PBE gives SnPbK2Br6 (P4/mmm, tetragonal) a lowest optical phonon at the zone centre (negative if imaginary) of -52.25 cm⁻¹.
PBE predicts that ordered In0.5Ga0.5As (P3m1, trigonal) (biaxially strained by -1% in the (10-10) plane) has a lowest optical phonon at the zone centre (negative if imaginary) of 44.10 cm⁻¹.